Calculated properties

hexagonal Mg(10-11)/hexagonal SrAgP(10-10) stack by r²SCAN+rVV10 => minimum interfacial distance 2.58 Å, interface dipole potential step ΔV 0.352 eV
cubic Ta(110)/orthorhombic LiB3O5(100) stack by r²SCAN+rVV10 => minimum interfacial distance 2.06 Å, interface dipole potential step ΔV 1.06 eV
orthorhombic Ag3Sn(001)/monoclinic Bi2O3(010) stack by r²SCAN+rVV10 => minimum interfacial distance 2.09 Å, interface dipole potential step ΔV 0.912 eV
cubic Rh(110)/orthorhombic LaGaO3(001) stack by r²SCAN+rVV10 => minimum interfacial distance 1.97 Å, interface dipole potential step ΔV 0.137 eV
cubic SrTl(100)/orthorhombic BaH2(100) stack by r²SCAN+rVV10 => minimum interfacial distance 1.97 Å, interface dipole potential step ΔV 1.15 eV
rhombohedral Ni3Se2(01-12)/orthorhombic PbBi2S4(001) stack by r²SCAN+rVV10 => minimum interfacial distance 2.24 Å, interface dipole potential step ΔV -0.234 eV
orthorhombic AuSn4(001)/rhombohedral Ba3V2O8(0001) stack by r²SCAN+rVV10 => minimum interfacial distance 2.21 Å, interface dipole potential step ΔV 2.43 eV
tetragonal ZrAl3(001)/cubic ZnS(110) stack by r²SCAN+rVV10 => minimum interfacial distance 2.53 Å, interface dipole potential step ΔV -0.344 eV
tetragonal Ga2Te5(121)/cubic Si(111) stack, fit 3 by r²SCAN+rVV10 => minimum interfacial distance 2.43 Å
hexagonal Hf(10-11)/cubic AlAs(110) stack by r²SCAN+rVV10 => minimum interfacial distance 2.71 Å, interface dipole potential step ΔV -0.324 eV
cubic Ni3Si(100)/cubic MgO(100) stack, fit 2 by r²SCAN+rVV10 => minimum interfacial distance 2.22 Å, interface dipole potential step ΔV 2.34 eV
I4/mcm W2B(101) on Fm-3m NaI(100), fit 2 by r²SCAN+rVV10 => minimum interfacial distance 2.69 Å, interface dipole potential step ΔV 1.50 eV
hexagonal Cr2AlC(0001)/rhombohedral GeTe(11-20) stack, fit 2 by r²SCAN+rVV10 => minimum interfacial distance 2.32 Å, interface dipole potential step ΔV 0.491 eV
hexagonal Nb2GaC(0001)/monoclinic Sc2Si2O7(110) stack by r²SCAN+rVV10 => minimum interfacial distance 2.13 Å, interface dipole potential step ΔV 1.40 eV
cubic CoSi(110)/orthorhombic YAlO3(001) stack by r²SCAN+rVV10 => minimum interfacial distance 1.69 Å, interface dipole potential step ΔV 1.55 eV
Fm-3m TiC(100) on R-3m CaCN2(01-12) by r²SCAN+rVV10 => minimum interfacial distance 2.34 Å, interface dipole potential step ΔV 1.09 eV
cubic TaC(100)/hexagonal WS2(0001) stack by r²SCAN+rVV10 => minimum interfacial distance 2.89 Å, interface dipole potential step ΔV -0.620 eV
Fd-3m C(110) on Pnma GdAlO3(100), fit 2 by r²SCAN+rVV10 => minimum interfacial distance 1.41 Å
tetragonal Ca4Sb2O(001)/SiO2(001) [I-42d] stack by r²SCAN+rVV10 => minimum interfacial distance 2.12 Å, interface dipole potential step ΔV -2.58 eV
hexagonal VP(10-10)/cubic CdTe(110) stack by r²SCAN+rVV10 => minimum interfacial distance 2.47 Å, interface dipole potential step ΔV 0.376 eV
cubic Cu(110)/tetragonal ZrGeO4(001) stack, fit 3 by r²SCAN+rVV10 => minimum interfacial distance 1.84 Å, interface dipole potential step ΔV 0.0789 eV
cubic Au(110)/orthorhombic ZrO2(110) stack, fit 3 by r²SCAN+rVV10 => minimum interfacial distance 2.19 Å, interface dipole potential step ΔV 1.23 eV
P42/mnm IrO2(101) on I4/mmm Sr2ZnN2(110) by r²SCAN+rVV10 => minimum interfacial distance 2.13 Å, interface dipole potential step ΔV 2.33 eV
hexagonal C(0001)/orthorhombic Cs2S(001) stack by r²SCAN+rVV10 => minimum interfacial distance 3.35 Å, interface dipole potential step ΔV 1.40 eV
I41/a ZrGeO4(001) on I-43d Sc4C3(100) by r²SCAN+rVV10 => minimum interfacial distance 2.00 Å
I4/mcm W5Si3(110) on F-43m BAs(110) by r²SCAN+rVV10 => minimum interfacial distance 2.09 Å, interface dipole potential step ΔV 0.196 eV
tetragonal MnAl(201)/cubic K2Se(110) stack, fit 2 by r²SCAN+rVV10 => minimum interfacial distance 2.62 Å, interface dipole potential step ΔV 2.48 eV
Cmmm Ta5B6(010) on Pmn21 Cu3PSe4(110) by r²SCAN+rVV10 => minimum interfacial distance 1.99 Å
tetragonal Ba2ZrS4(001)/trigonal SiO2(10-11) stack, fit 2 by r²SCAN+rVV10 => minimum interfacial distance 2.07 Å
P-6m2 ZrTe(10-10) on R-3c ZnCO3(10-14) by r²SCAN+rVV10 => minimum interfacial distance 3.21 Å, interface dipole potential step ΔV -0.136 eV
Pm-3m SrHg(110) on Pnma CaSnO3(001) by r²SCAN+rVV10 => minimum interfacial distance 2.39 Å, interface dipole potential step ΔV -1.25 eV
hexagonal YSi2(10-11)/monoclinic Co2Al9(101) stack by r²SCAN+rVV10 => minimum interfacial distance 2.20 Å, contact potential difference Φ(YSi2) − Φ(Co2Al9) -0.119 eV